the gas-phase dissociative ionization e⁻ + ZnMe2(NH3) → ZnMe2⁺ + NH3 + 2 e⁻ was studied in r2SCAN-D4//ωB97X-D3(BJ) (remark: not checked against measurements), where its thermochemical threshold energy at 0 K equals 9.03 eV. Within transition-state theory on optB88-vdW//r2SCAN+rVV10 (no better than guessing on published processes), the initial uptake of GeH4 with no inhibitor on bare Si(100), with buckled dimers (p(2×2)) versus amorphous Si2N2O with 1.7 NH2, 3.4 OH and 3.4 NH per nm² (precursor pressure of 10 Pa) (remark: r2SCAN+rVV10 missed its lab check on sticking probabilities; first steps on ideal surfaces, not a film's selectivity; one patch of a glass that a learned potential made; the slab has a lower form; this approach missed its lab check on selectivity; uptake on bare Si may be too low) is found to have a log10 of the uptake rate on bare Si over that on Si2N2O (400 °C) of 9.4, a log10 of the uptake rate on bare Si over that on Si2N2O (500 °C) of 8.3 and a log10 of the uptake rate on bare Si over that on Si2N2O (600 °C) of 6.8. initially bare amorphous InGaZnO4, after replacing 7.7 O per nm² by 2 F each (1.16 nm² cell) was studied in RPBE//r2SCAN+rVV10 (remark: a rebuilt layer, which a real surface needn't reach; one patch of a glass that a learned potential made), where its shift of the vacuum level from the unmodified surface (against the potential deep in the slab) equals 1.21 eV. COOH adsorbed on Ru(0001) precovered with 9.8 CO per nm² (1.02 nm² cell) was studied in r2SCAN+rVV10//rev-vdW-DF2 (remark: the same calculation in rev-vdW-DF2 missed its lab check on clean surfaces), where its formation energy (against H2O(g), CH4(g) and H2(g)) equals 1.37 eV and its change in adsorption energy from the clean surface (positive if weaker) equals 0.27 eV. Within RPBE//rev-vdW-DF2, Co(PF2) adsorbed on Al/Co-terminated CoAl(110) (remark: the same calculation in rev-vdW-DF2 missed its lab check) is found to have a formation energy (against Co(s), HF(g), PH3(g) and H2(g)) of -0.80 eV. Within LAK on r2SCAN geometries, a Ga atom (neighbours O at 1.84, 1.85 and 1.87 Å; nearest metal Ga at 2.73 Å; 1.8 Å from the defect) with the most spin in its sphere at an O vacancy holding one H (charge 0; as H on metal; the missing O was bonded to 3 Ga; nearest metals Ga at 1.7 Å, Ga at 1.8 Å, Ga at 1.9 Å, Ga at 3.3 Å and Ga at 3.3 Å) in glassy Ga<sub>2</sub>O<sub>3</sub> (remark: not checked against measurements; a learned potential made the glass; the isotropic part lacks core polarization; this form is never the stable one in HSE06) is found to have an isotropic ⁶⁹Ga hyperfine coupling of 2960 MHz, a principal ⁶⁹Ga hyperfine value (smallest in size) of 2876 MHz, a principal ⁶⁹Ga hyperfine value (middle in size) of 2878 MHz and a principal ⁶⁹Ga hyperfine value (largest in size) of 3126 MHz. One H2O molecule in amorphous SiO<sub>2</sub> (low density) (diffusion bottleneck of a single cell, in an Si9O9 ring, centered 2.33 Å from the closest atom of the guest-free glass, closest contact d(H–O) = 1.86 Å) was studied in PBE0-D3(BJ) on r2SCAN+rVV10 geometries (remark: not checked against measurements; the glass is a bond-switching model), where its barrier to permeation (highest point of the easiest path through the glass, relative to the free gas) equals 0.08 eV and its barrier to diffusion (highest point of the easiest path through the glass, relative to the lowest site) equals 0.43 eV. the θ-CuAl<sub>2</sub>(001) slab with one Hf atom substituted at the Cu site 1.0 Å below its Al-terminated surface was studied in rev-vdW-DF2 (remark: this method missed its lab check on pure metals; a whole plane shifted sideways, so it may depend on the slab's size; reference state: a host atom moved far off its site; reference state: metastable, as a structure with a displaced host atom lies lower), where its segregation energy (from the like site 3.5 Å deep, negative if this site is favored) equals -0.88 eV. the isolated neutral Na–Te diatomic system (lowest-energy state found, μ > 0 for Te(δ+) polarity) was studied in scalar-relativistic r2SCAN, where its dipole moment (1.3 Å apart) equals -2.84 D, its dipole moment (1.4 Å apart) equals -3.38 D, its dipole moment (1.5 Å apart) equals -3.99 D, its dipole moment (1.6 Å apart) equals -4.62 D, its dipole moment (1.8 Å apart) equals -5.57 D and its dipole moment (2 Å apart) equals -6.22 D. Within r2SCAN on r2SCAN+rVV10 geometries, a surface Si atom (bonded to 3 N, and to N of the adsorbate; 0.2 Å below the adsorbate-free surface's top heavy atom) beside intact adsorbed SiMe3(NMe2) on pristine (0001) facet of β-phase Si<sub>3</sub>N<sub>4</sub> (adsorption density 0.67 nm⁻²) (remark: the surface is metastable, as it has a lower form; at best metastable, as a reacted form is lower) is found to have a Bader charge of Si (ground state) of 3.02 e and a Bader charge of Si (with the core hole, counting its charge) of 2.87 e. Within transition-state theory on CCSD(T)//PBE0-D3(BJ), the gas-phase reaction SiMe3(OMe) + HF → SiMe3F + MeOH (remark: not checked against measurements; the barrier from the reactants' complex may be much higher) is found to have a log10 of the rate per molecule in s⁻¹ under 100 Pa of the co-reactant (200 °C) of -6.3, a log10 of the rate per molecule in s⁻¹ under 100 Pa of the co-reactant (300 °C) of -4.8 and a log10 of the rate per molecule in s⁻¹ under 100 Pa of the co-reactant (400 °C) of -3.8. Within ωB97M-V/C-PCM//B3LYP-D4 with no outer waters and a literature proton hydration energy, the aqueous equilibrium [In(OH)2(H2O)4]⁺ ⇌ [In(OH)3(H2O)3] + H⁺ (remark: the same calculation in ωB97M-V/SMD missed its lab check) is found to have a pKa at 25 °C of 4.3. Within a collision-limit estimate on ωB97M-V//PBE0-D3(BJ) with Lindemann falloff, the gas-phase reaction CH3CH(CH3)NCHCHNC(CH2)CH3 → CH3C(CH2)NCHCHNC(CH3)CH3 + H (remark: not checked against measurements) is found to have a log10 of an upper bound on the rate constant in s⁻¹ (300 °C, in 100 Pa of N2) of -12.5. the dissociation of adsorbed C<sub>2</sub>H<sub>4</sub> into adsorbed CH<sub>2</sub>CH and H on Al/Sc-terminated Al<sub>3</sub>Sc(111) with 13.8 preadsorbed N atoms per nm² (slab cell with a surface area of 1.16 nm²) was studied in harmonic transition-state theory on r2SCAN+rVV10//rev-vdW-DF2 (remark: the same calculation in rev-vdW-DF2 missed its lab check on clean surfaces' barriers; the surface itself rearranges; the layer rearranges into a lower form than its reference; the layer has a lower arrangement that the search missed; the barrier may be too high, as the path starts above the reactants' lowest state; counts from the reactant's rearranged layer; the top may be too high, as its layer is in a higher form than the reactant's; the layer is metastable), where its log10 of the forward rate constant in s⁻¹ (200 °C) equals -8.0, its log10 of the forward rate constant in s⁻¹ (300 °C) equals -4.3 and its log10 of the forward rate constant in s⁻¹ (400 °C) equals -1.7. Within ωB97M-V//r2SCAN+rVV10, Si(OEt)4 adsorbed on hydroxylated α-Al2O3(0001), with 15.3 bridging OH per nm² (adsorbed as the whole molecule, 0.73 per square nanometre) (remark: not checked against measurements) is found to have an adsorption energy (negative if bound) of -1.19 eV. CCO adsorbed on Mo(110) was studied in RPBE//rev-vdW-DF2 (remark: the same calculation in rev-vdW-DF2 missed its lab check), where its formation energy (against CH4(g), H2O(g) and H2(g)) equals 2.77 eV. A Sb-on-B substitution in zinc-blende BP (q = +1, 1 unpaired spin, without phonon-carrier scattering) was studied in HSE06 (partly with r2SCAN force constants) + T-matrix and Boltzmann transport (remark: the same calculation in r2SCAN missed its lab check on dopants that give free carriers; leaves out scattering by the defect's spin or reorientation; from a small supercell, whose images affect the defect strongly), where its lattice thermal conductivity at 300 K (1e17 defects/cm³) equals 529 W/(m K), its lattice thermal conductivity at 300 K (1e18 defects/cm³) equals 496 W/(m K), its lattice thermal conductivity at 300 K (1e19 defects/cm³) equals 364 W/(m K) and its lattice thermal conductivity at 300 K (1e20 defects/cm³) equals 142 W/(m K). S migration by the interstitial mechanism in NiSi (space group Pnma) (at rest S takes a site of Ni and pushes that atom out) was studied in r2SCAN+rVV10 on rescaled r2SCAN geometries (remark: not checked against measurements; the small cell strains the saddle, raising its energy; an unconverged hop may be higher; a lower path may have been missed), where its migration barrier for diffusion in three dimensions (without zero-point energy) equals 1.60 eV and its migration barrier for diffusion in three dimensions (with zero-point energy from r2SCAN) equals 1.59 eV. Within HSE06 on r2SCAN geometries, an O atom (bonded to 2 In and 2 Zn at 2.00 to 2.21 Å) in amorphous In-Ga-Zn oxide (In:Ga:Zn = 3:1:1) (defect-free, quenched sample 4) (remark: such values missed their lab check; a learned potential made the glass) is found to have a quadrupole coupling C_Q of ¹⁷O of 2.51 MHz. Within harmonic transition-state theory on rev-vdW-DF2, Ta(NH<sub>2</sub>)F<sub>5</sub>* → Ta(NH<sub>2</sub>)F<sub>4</sub>* + F* on the N-terminated ε-TaN(10-11) surface (remark: this method missed its lab check on barriers; the path may not begin at the reactant's pose; the saddle is mainly another motion than the bond's breaking) is found to have a log10 of the backward rate constant in s⁻¹ (300 °C, per site at unit coverages) of -2.5. Within DFT-LDA, wurtzite GaN with Sc on 37.5% of the cation sites (stress-free, one quasi-random Ga30Sc18N48 cell, single domain) (remark: not checked against measurements) is found to have a piezoelectric constant e33 of 1.94 C/m², a piezoelectric constant e31 of -0.59 C/m², a piezoelectric constant e15 of -0.27 C/m² and a piezoelectric constant e31,f of a clamped film of -1.81 C/m². Within r²SCAN, the Σ19 (331) twin boundary in B20 CoSi (remark: r2SCAN probably overstates its magnetism; the boundary was relaxed in a higher electronic state) is found to have a shortest Co-Co distance of 2.46 Å, a shortest Co-Si distance of 2.13 Å and a shortest Si-Si distance of 2.33 Å. Within RPBE on rescaled r2SCAN geometries, a freestanding 2.98 nm thick membrane with (001) surface orientation, made of orthorhombic Si<sub>2</sub>Ti (space group No. 70) (thickness of 14 atomic layers, lattice parameters ordered a < b < c) (remark: this method missed its lab check on elements' work functions) is found to have a work function of 3.51 eV. Within ωB97M-V/C-PCM//B3LYP-D4 with no outer waters and a literature proton hydration energy, the aqueous half-reaction [WO(OH)3(H2O)2] + e⁻ ⇌ [W(OH)5(H2O)]⁻ (remark: the same calculation in ωB97M-V/SMD missed its lab check) is found to have a standard reduction potential vs SHE of -1.34 V.